First-principles data

bare Ru(0001), reaction Ru(tmm)(CO)3 → C7H5O3Ru* + H* (by C-H scission; Ru(tmm)(CO)3 = tricarbonyl(trimethylenemethane)ruthenium) at a full inhibitor layer of 1-octanethiol (bound by OctSH → C8H17S* + ½ H2; 5.7 per nm²), less one molecule per cell,, 1.57 nm² cell, gas at 10 Pa / transition-state theory on rev-vdW-DF2//r2SCAN+rVV10 (remark: not checked against measurements; a higher saddle may lie on the way; assumes that the H is carried off; from a constrained structure, not a true saddle; the inhibitors move aside, over an unknown barrier; the reference layer relaxed to a lower form; the top may be a constrained point on the way into the layer; with estimated vibrations) / log10 of the net rate per site in s⁻¹, ignoring competing reactions (150 °C) -18.3 / log10 of the net rate per site in s⁻¹, ignoring competing reactions (250 °C) -15.1 / log10 of the net rate per site in s⁻¹, ignoring competing reactions (350 °C) -12.9
amorphous WO3 with 4.1 OH per nm² (a model of tungsten's native oxide), reaction C5H13O2Si* + H2O → C5H14O3Si + H* at a full inhibitor layer of trimethoxy(propyl)silane (bound by Si(nPr)(OMe)3 + H* → SiC5H13O2* + CH4O; 2.0 per nm²), 1.46 nm² cell, gas at 10 Pa / transition-state theory on HSE06-D3(BJ)//r2SCAN+rVV10 (remark: r2SCAN+rVV10 missed its lab check on layers' densities and losses; one patch of a glass that a learned potential made) / log10 of the net rate per site in s⁻¹, ignoring competing reactions (150 °C) -9.7 / log10 of the net rate per site in s⁻¹, ignoring competing reactions (250 °C) -7.8 / log10 of the net rate per site in s⁻¹, ignoring competing reactions (350 °C) -6.5 / log10 of the net rate per site in s⁻¹, ignoring competing reactions (450 °C) -5.5
Cu2O(100) with 5.6 bridging OH/nm² (model of native copper oxide), reaction O-H* + MoO2(acac)2 → O-MoO(OH)(acac)2* (MoO2(acac)2 = bis(acetylacetonato)dioxomolybdenum), 1.43 nm² slab cell, gas phase at 10 Pa / transition-state theory on HSE06-D3(BJ)//r2SCAN+rVV10 (remark: r2SCAN+rVV10 missed its lab check on sticking probabilities; a higher saddle may lie on the way; an unconfirmed saddle; crowded by its periodic images; from a constrained structure, not a true saddle; its electronic state is in doubt; the product can fall back, so it assumes a further step that takes 1 s; with estimated vibrations) / log10 of the net rate per site in s⁻¹, ignoring competing reactions (150 °C) -2.6 / log10 of the net rate per site in s⁻¹, ignoring competing reactions (250 °C) -3.9 / log10 of the net rate per site in s⁻¹, ignoring competing reactions (350 °C) -6.0 / log10 of the net rate per site in s⁻¹, ignoring competing reactions (450 °C) -7.5
clean (100) surface of TiN, reaction [C6H6N]* + Cu(dmap)2 → dmap* + [C6H6N]Cu(dmap) (Cu(dmap)2 = bis(1-dimethylamino-2-propoxo)copper) at a full inhibitor layer of aniline (bound by aniline → C6H6N* + ½ H2; 4.5 per nm²), 1.78 nm² slab cell, gas phase at 10 Pa / transition-state theory on optB88-vdW//r2SCAN+rVV10 (remark: not checked against measurements; from a constrained structure, not a true saddle; its electronic state is in doubt; the final products' energy is unknown; with estimated vibrations) / log10 of the net rate per site in s⁻¹, ignoring competing reactions (150 °C) -56.0 / log10 of the net rate per site in s⁻¹, ignoring competing reactions (250 °C) -45.9 / log10 of the net rate per site in s⁻¹, ignoring competing reactions (350 °C) -39.0